| compound | space group | case | method | remark | result |
|---|---|---|---|---|---|
| Th interface diffusion at the Ir(111) ∥ TaN(0001) CSL interface (WC-type TaN, N termination) | - | 16:13 coincidence cell, rotation angle 13.9°, TaN strained by 2.7% and 2.7% | r²SCAN | this method missed its lab check; an idealized interface | Em of the Th interstitial/interstitialcy along [1-21] 3.08 eV |
| bare (111)-oriented iridium surface | - | C atom (bonded to O and Co, and to Ir of the surface; one of 4 alike) of intact adsorbed dicobalt hexacarbonyl tert-butylacetylene, areal coverage of 0.63 per square nanometer | r2SCAN+rVV10 | partly dissociated, with a bond stretched by over 18%; at best metastable, as a reacted form is lower | C–O bond length 1.18 Å; C–Co bond length 1.91 Å; C–Ir bond length to the surface 1.98 Å; vertical offset Δz from the highest non-H atom of the pre-adsorption surface 2.0 Å |
| amorphous In-Ga-Zn-O (In:Ga:Zn = 2:3:1) | - | Ga atom (bonded to 5 O; 2.96 Å from the defect) at an O vacancy holding one H (charge -1; as H on metal; the missing O was bonded to 2 In and 2 Ga; nearest metals In at 1.6 Å, In at 2.1 Å, Ga at 2.2 Å, Ga at 2.3 Å and Zn at 3.4 Å) | LAK on r2SCAN geometries | such values missed their lab check; a learned potential made the glass; metals trap two of the electrons, and in HSE06 such forms are almost never as stable as charge +1 | ⁷¹Ga QCC (C_Q) 9.6 MHz |
| acidic Si–O hydrolysis (cluster: Si(CH3)2(OH)-OH, model for: low-k SiCOH, etchant: aq. H3O⁺) | - | associative attack at 1 molar etchant, with 3 more water molecules included explicitly | r2SCAN-D4/SMD//B3LYP-D4 | this method missed its lab check; in ωB97M-V/SMD it lies below a neighboring minimum, so is no barrier from that side; probably too high, as the hydronium must stay beside the bond | G(TS1) − G(separated reactants) for Si–O bond formation with H transfer at 25 °C 72.7 kJ mol⁻¹; Gibbs energy of the Si–O cleavage/H-transfer transition state TS2 at 25 °C relative to the reactants at infinite separation 71.5 kJ mol⁻¹ |
| GaN | - | substitutional Zn impurity at the Ga site adjacent to a F interstitial (Zn_Ga–F_i), charge -1, spin 1/2, about Cs symmetry, nucleus: N with 3 Ga at 1.89 to 1.94 Å, with the most spin | HSE06 | - | principal component of A(¹⁴N) with the smallest absolute value -6.07 MHz; ¹⁴N principal hyperfine coupling constant (middle by magnitude) -6.25 MHz; ¹⁴N hyperfine A-tensor eigenvalue with the largest absolute value 111 MHz; core-polarization correction to the ¹⁴N Fermi-contact hyperfine coupling -39.8 MHz |
| rhombohedral InGaZnO4 (R3m) with Ce substituting for 11.1% of the Zn (1.4×10²¹ dopants per cm³) | - | Ga/Zn layer-ordered crystal, periodic neutral dopants, pristine r2SCAN cell, no SOC | HSE06 on r2SCAN geometries | not checked against measurements | change in energy with doping of the lowest level split from the top of the valence band, for majority spin -0.621 eV; spectral wt. (lowest VB-edge sublevel, maj. spin) 9 %; doping-induced energy shift of the second-lowest VBM sublevel, majority spin -0.174 eV; 2nd-lowest Ev sublevel spectral weight (majority spin) 72 % |
| HfZrO4 | Pc | substitutional Sr impurity at the Hf site adjacent to a H interstitial (Sr_Hf–H_i), polar orthorhombic phase, Hf and Zr in alternate (001) planes, charge -3, atom: Sr with 7 O at 2.34 to 2.51 Å and 1 H at 2.40 Å, part of the defect | r2SCAN ΔSCF | such values missed their lab check, which had only other elements | Sr 3d XPS chemical shift vs. Sr on the Hf site (q = -2) 0.11 eV; initial-state contribution to the Sr 3d core-level shift relative to substitutional Sr on the Hf site in charge state -2 0.16 eV; final-state component of the Sr 3d CLS (vs. Sr_Hf with q = -2) -0.05 eV |
| AlN | - | substitutional Y impurity at the Al site adjacent to a native N interstitial (Y_Al–N_i), charge 0, spin 1/2, about Cs symmetry, nucleus: N with 4 Al at 1.88 to 1.91 Å, 2.79 Å from the atom with the most spin, mean of 2 alike | HSE06 | - | ¹⁴N isotropic hyperfine coupling constant 5.59 MHz; ¹⁴N anisotropic hyperfine constant b (A∥ = a + 2b) 1.54 MHz; CQ(¹⁴N) 0.42 MHz; asymmetry parameter of the electric-field-gradient (EFG) tensor 0.70; net unpaired spin inside the atomic Voronoi polyhedron 0.027 electrons; integrated s spin density inside the atomic PAW sphere 0.002 electrons |
| Ta2C | P-3m1 | Ca solute, element-rich limits at μi = μi(pure element) or where a vacancy formation energy reaches zero, other compounds neglected | PBEsol on r2SCAN geometries | the same calculation in r2SCAN missed its lab check | Q (V_Ta mechanism, equilibrium, Ta-rich, from the most stable site) 8.46 eV; activation energy for Ta-vacancy-mediated diffusion at equilibrium under C-rich conditions, referenced to the most stable site 7.46 eV |
| hafnon (HfSiO4) | - | substitutional Co impurity at the Hf site (Co_Hf), spin magnetic moments of 6 and 5 μB in charge states +1 and 0, respectively | r²SCAN | the same atoms are lower as another defect; the spin is unsure; one charge would lose its carrier to a band; depends on the cell's size; such barriers missed their lab check, and real ones can be far lower | classical hole capture barrier at charge 0 from the configuration coordinate diagram 0.17 eV |
| gaseous Co(EtCp)(OH) | - | name: (ethylcyclopentadienyl)(hydroxo)cobalt | PBE0-D3(BJ)//ωB97X-D3(BJ) | not checked against measurements; a ground state's spin is unsure | adiabatic IE 7.62 eV |
| amorphous Ga-Zn oxide (Ga:Zn = 5:1) | - | Ga atom (neighbours O at 1.83, 1.83, 1.86 and 1.88 Å; nearest metal Ga at 3.14 Å; 4.22 Å from the defect) at an O vacancy (charge +1; the missing O was bonded to 3 Ga; nearest metals Ga at 1.9 Å, Ga at 2.1 Å, Ga at 2.9 Å, Ga at 3.0 Å and Zn at 3.5 Å) | LAK on r2SCAN geometries | a learned potential made the glass; this form is never the stable one in HSE06 | local s spin magnetization inside the PAW sphere 0.002 electrons; np↑ − np↓ within the atomic PAW sphere 0.003 electrons; local d spin magnetization in the PAW sphere 0.001 electrons |
| Ga3AlP4 | P-43m | substitutional Pd impurity at the Al site (Pd_Al), alloy with ordered site occupancies | r2SCAN with HSE06 band edges | less sure for a partly filled d or f shell; a charge may not be stable | (+2/+1) charge transition level above the VBM 0.02 eV; (+2/+1) charge transition level below the CBM 2.27 eV; (-2/-3) charge transition level above the VBM 2.11 eV; (-2/-3) charge transition level below the CBM 0.18 eV |
| a-InGaZnO4 terminated by OH at an areal density of 6.9 nm⁻² | - | band of the symmetric N-C stretch of CH2 bonded to C and N (mixed with the N-Si stretch of SiH2 bonded to N and O; rock of CH3 bonded to C; the lower in wavenumber of 2 such; one mode per cell) at the reacting site before the step O-SiH2(NEt2)* + H2O → O-SiH2(OH)* + HNEt2 (earlier: SiH2(NEt2)2 binds at O-H and loses NEt2 as HNEt2), 1.2 nm² surface cell | PBEsol | not checked against measurements; one small patch, and a learned potential made the glass; rough, from few k-points | in-plane IR intensity per cell (x + y) 0.9 km/mol |
| defective SrZrO3 in the perovskite structure with 1 O vacancy and 2 Zr-site Sc per 8 f.u. | - | cell relaxed to zero stress, most favorable configuration found, in space group Pm, pseudocubic coordinate system with a ≤ b ≤ c | PBEsol | not checked against measurements; includes local shifts around the defects | site-averaged Zr polar displacement δa 0.000 Å; average b-axis polar displacement of zirconium atoms 0.022 Å; site-averaged Zr polar displacement δc 0.017 Å |
| GaAl7N8 | Cm | substitutional Ag impurity at the Ga site (Ag_Ga), alloy with ordered site occupancies | r²SCAN | the spin is unsure | number of unpaired electrons per defect of charge -1 1; number of unpaired electrons per defect of charge -2 0.0 |
| RuSi | Pm-3m | under [210] uniaxial tensile stress | r²SCAN | past the first instability in r2SCAN | min. phonon freq. (7.5% tensile strain, small-supercell q-points, excl. Γ acoustic modes, imaginary if < 0) -2.12 THz; min. phonon freq. (10% tensile strain, small-supercell q-points, excl. Γ acoustic modes, imaginary if < 0) -4.17 THz; min. phonon freq. (15% tensile strain, small-supercell q-points, excl. Γ acoustic modes, imaginary if < 0) -5.98 THz |
| borophosphosilicate glass with three B and two P to 14 Si (modelled as Si28B6P4O75) | - | reaction B-O + CH3OH → B-OCH3 + H-O of one molecule with one B-O bond, at one 1.35 Å bond picked for a low product, with the attacked B bonded to 3 O, and the leaving O to 1 B and 1 Si at an angle of 155° to the bond | r2SCAN+rVV10 | this method missed its lab check on reaction energies; the glass is a bond-switching model; other bonds change too | reaction free energy (25 °C, 1 bar of each gas) -0.34 eV; reaction free energy (400 °C, 1 bar of each gas) 0.35 eV; reaction free energy (900 °C, 1 bar of each gas) 1.23 eV |
| GaMe3 adsorbed on a free monolayer of MoSe2 | - | coverage 0.66 × 10¹⁴ cm⁻², molecular state | HSE06-D3//r2SCAN+rVV10 | not checked against measurements | ΔE_ads (negative means binding) -0.75 eV |
| SiCl2SiCl3 adsorbed on Si/Ti-terminated Ti5Si3(0001) | - | - | RPBE//rev-vdW-DF2 | the same calculation in rev-vdW-DF2 missed its lab check; the program warned about an electronic state; some starts fell apart, so it may be short-lived | formation energy referenced to gas-phase HCl, SiH4 and H2 -4.75 eV |
| solid Ga(C8H14NO)(NMe2)2 (C8H14NO has SMILES CC([O-])=CC(C)=NC(C)C) | - | molecular crystal, space group P21/c, Z = 4 in the primitive cell | PBE0-D4//rev-vdW-DF2 | the same calculation in rev-vdW-DF2 missed its lab check on differences between like compounds; melting and decomposition are ignored; this method overstates metal-organics' vapor pressures, on average over tenfold | vapour pressure at 25 °C expressed as log₁₀(p/Pa) 1.1; vapour pressure at 50 °C expressed as log₁₀(p/Pa) 2.5; vapour pressure at 100 °C expressed as log₁₀(p/Pa) 4.6; vapour pressure at 150 °C expressed as log₁₀(p/Pa) 6.3; temperature at which the vapour pressure of the solid reaches 1 Torr 317 K |
| bare (111)-oriented silver surface | - | ordered monolayer of the carboxylic acid C7H5F9O2 (R-COOH → RCOO* + ½ H2, R = 1H,1H,2H,2H-perfluorohexyl), areal density 2.32 nm⁻², 1-molecule supercell | BEEF-vdW on rev-vdW-DF2 geometries | not checked against measurements | monolayer formation energy per molecule from the uncoated substrate and the vapor (negative values favorable) -0.46 eV; substrate workfunction (WF) before SAM deposition 4.65 eV |
| decomposition of surface-bound CH3N(CH3)NH to surface-bound CH3N(CH2)NH and hydrogen adatom on Pt(111) | - | - | rev-vdW-DF2 | the barrier may be too low, as DFT didn't follow the whole path | stretched C-H bond length in the TS geometry (bond breaking) 1.99 Å; imaginary frequency of the transition state (magnitude, rigid slab) 72 cm-1; Bader charge on the adsorbate in the transition state (net) 0.28 e; zero-point energy correction to the forward activation energy -0.16 eV |
| TaB2 | P6/mmm | substitutional Ru impurity at the Ta site (Ru_Ta) | optB86b-vdW on r2SCAN geometries | not checked against measurements | dissolution energy of Ru with elemental bulk Ru and Ta as reference states 1.90 eV |
| hexagonal La2O3 | - | substitutional N impurity at the O site adjacent to a substitutional N impurity at the O site (N_O–N_O), charge +1, spin 1/2, on the O site with 6 La at a mean 2.73 Å and the O site with 4 La at a mean 2.39 Å, about Cs symmetry, nucleus: N with 1 N at 1.36 Å and 6 La at 2.65 to 2.94 Å, part of the defect and with the most spin | r2SCAN on HSE06 geometries | this charge is never the stable one | CQ(¹⁴N) -3.27 MHz; net unpaired spin inside the atomic Voronoi polyhedron 0.458 electrons |
| bare monoclinic WO3(001) | - | recoil ejection of WO from the surface, kick along the outward normal to the group WO as a whole, which has 5 W-O bonds to the surface and whose W lies 1.65 Å below the highest atom, 1.08 nm² cell at 0 K | r2SCAN molecular dynamics | not checked against measurements | residual outward E_trans of escaped WO3 (est., E_recoil = 14.58 eV) 1.94 eV; residual outward E_trans of escaped WO3 (est., E_recoil = 16.6 eV) 3.81 eV; residual outward E_trans of escaped WO3 (est., E_recoil = 27.66 eV) 13.81 eV |
| Ge(100)-2×1 saturated with one SH and one H per dimer (SH groups aligned on one side of the row) | - | band of the bend of SH bonded to Ge (mixed with the rock of CH3 bonded to Si; one mode per cell) at the reacting site after the step S-H* + SiMe3(NMe2) → S-SiMe3* + HNMe2, 1.3 nm² surface cell | r2SCAN+rVV10 | the product may have lower forms | portion of the band attributable to the stated motion 53 % |
| TiSi2 | Cmcm | Sb solute, element-rich limits at μi = μi(pure element) or where a vacancy formation energy reaches zero, other compounds neglected | RPBE on r2SCAN geometries | not checked against measurements | activation energy for interstitial diffusion at equilibrium under Ti-rich conditions, referenced to the most stable site 7.22 eV; activation energy for interstitial diffusion at equilibrium under Si-rich conditions, referenced to the most stable site 6.53 eV |
| 4H-SiC | - | substitutional Rh impurity at the Si site (Rh_Si), 4H polytype, charge 0, spin 1/2, on the hexagonal site of Si, about Cs symmetry, nucleus: Si with 4 C at 1.84 to 1.89 Å, 3.12 Å from the atom with the most spin, mean of 2 alike | PBEsol on HSE06 geometries | the isotropic part lacks core polarization | ²⁹Si isotropic hf coupling (Axx + Ayy + Azz)/3 6.16 MHz; axial component b of the ²⁹Si hyperfine tensor (A∥ = a + 2b) -0.45 MHz |
| the aqueous cleavage of the B-O bond of B(OH)2-OSi(OH)3 (a cluster model of borosilicate glass) by F⁻ | - | 1 further explicit water, etchant at 1 mol/L, associative path | ωB97M-V/SMD//B3LYP-D4 | this method missed its lab check; with so few waters the barrier may be far off | Δ‡G at 25 °C (greatest increase from the reactants or any preceding local minimum) 76.8 kJ mol⁻¹; per-bond log10 TST rate (rate in s⁻¹) for 1 M etchant at T = 25 °C -0.7; log k2 (Eyring, per bond, k2 in M⁻¹ s⁻¹, 25 °C, infinite dilution) 5.6 |
| α-quartz SiO2(0001) with 9.7 F per nm², after replacing 4.2 O per nm² by 2 F each | - | 1.44 nm² cell | r2SCAN+rVV10 | - | change in vacuum level on surface modification, aligned to the potential in the slab interior 0.03 eV |
| amorphous In-Ga oxide (In:Ga = 1:2) | - | O atom (bonded to 3 Ga at 1.83 to 1.94 Å), defect-free, quenched sample 6 | HSE06 on r2SCAN geometries | such values missed their lab check; a learned potential made the glass | ¹⁷O quadrupolar coupling constant C_Q 6.62 MHz |